Computed values

a (100)-oriented RbF·H2O surface in Pnma (Rb termination above F, from the bulk band edges) was studied in DFT-HSE06, where its electron affinity equals -0.81 eV.

The (10-2) surface of GdTa3O9 in P21/m (ending in 2 O over 2 O and O, from the bulk band edges) was studied in DFT-HSE06, where its electron affinity equals 3.76 eV.

a (11-20)-oriented La3AlVS7 surface in P63 (La termination above LaS2, from the bulk band edges) was studied in DFT-r2SCAN, where its electron affinity equals 1.61 eV.

The (112) surface of MgB2C2 in Cmce (ending in half a plane of B4C2 over C, from the bulk band edges) was studied in DFT-r2SCAN, where its electron affinity equals 3.57 eV.

The (112) surface of Sr2Cu3O4Cl2 in I4/mmm (ending in Sr over CuO2Cl2, from the bulk band edges) was studied in DFT-HSE06, where its electron affinity equals 1.86 eV.

Within r2SCAN+rVV10, a (001)-oriented SrSnO2 surface in Pmmn (Sn termination above 2 O, from the bulk band edges) is found to have an electron affinity of 4.17 eV.

The (100) facet of bismuth tantalate (BiTaO4) in Pnna (2 O termination above TaO2, from the bulk band edges) was studied in DFT-HSE06, where its electron affinity equals 2.63 eV.

Within DFT-HSE06, a (011)-oriented Ba4ZrN4 surface in P-1 (Ba termination above Ba and N, from the bulk band edges) (remark: The ionisation energy lies outside the usual range, so it may be wrong) is found to have an electron affinity of 0.07 eV.

Within r2SCAN+rVV10, a (11-20)-oriented Cu3NbTe3Se surface in R3m (a half layer of Cu2Te2 termination above CuNbTeSe, from the bulk band edges) is found to have an electron affinity of 3.51 eV.

a (100)-oriented Ba2InO3F surface in P4/nmm (Ba2InO3F termination above Ba2InO3F, from the bulk band edges) was studied in DFT-HSE06, where its electron affinity equals 0.72 eV.

Within DFT-r2SCAN, a (10-11)-oriented CaZn2N2 surface in P-3m1 (Zn termination above N, from the bulk band edges) is found to have an electron affinity of 2.31 eV.

The (001) surface of BaLaCuS3 in Pnma (ending in Ba over S, from the bulk band edges) was studied in DFT-HSE06, where its electron affinity equals 1.84 eV.

a (111)-oriented CuCdVO4 surface in Cmcm (a half layer of Cd termination above O, from the bulk band edges) was studied in DFT-HSE06, where its electron affinity equals 3.38 eV.

Within DFT-r2SCAN, the (100) surface of Ca2Ge7O16 in P-4b2 (ending in O over O and Ge, from the bulk band edges) is found to have an electron affinity of 4.27 eV.

The (11-20) facet of vanadium monoselenide (VSe) in P63/mmc (Se termination above V, from the bulk band edges) was studied in DFT-HSE06, where its electron affinity equals 2.95 eV.

Within DFT-HSE06, a (10-11)-oriented SrAs surface in P-62m (a half layer of Sr termination above As, from the bulk band edges) is found to have an electron affinity of 2.27 eV.

The (10-11) surface of RbCeTe2 in R-3m (ending in half a plane of Rb over Te, from the bulk band edges) was studied in r2SCAN+rVV10, where its electron affinity equals 2.66 eV.

Within r2SCAN+rVV10, a (110)-oriented BaGaAlTe4 surface in P4/nbm (a half layer of Ba termination above Te, from the bulk band edges) is found to have an electron affinity of 2.75 eV.

The (010) surface of RbPSe6 in Pca21 (ending in Se over Se and 2 Se, from the bulk band edges) was studied in r2SCAN+rVV10, where its electron affinity equals 3.69 eV.

a (010)-oriented Sr2AgIrO6 surface in P-1 (O termination above O and O, from the bulk band edges) was studied in DFT-r2SCAN, where its electron affinity equals 4.99 eV.

a (01-12)-oriented Ba4TiRu3O12 surface in R-3m (BaO termination above BaO2, from the bulk band edges) was studied in DFT-HSE06, where its electron affinity equals 2.24 eV.

a (110)-oriented ordered Mg0.25Hg0.75Te surface in Pmn21 (HgTe termination above HgTe, HgTe and MgTe, from the bulk band edges) was studied in r2SCAN+rVV10, where its electron affinity equals 4.86 eV.

a (10-10)-oriented Na2MgSn surface in P63/mmc (a half layer of Mg termination above Na2Sn, from the bulk band edges) was studied in DFT-HSE06, where its electron affinity equals 2.56 eV.

Within DFT-HSE06, a (001)-oriented BaP2 surface in P21/c (P termination above Ba and P, from the bulk band edges) is found to have an electron affinity of 2.77 eV.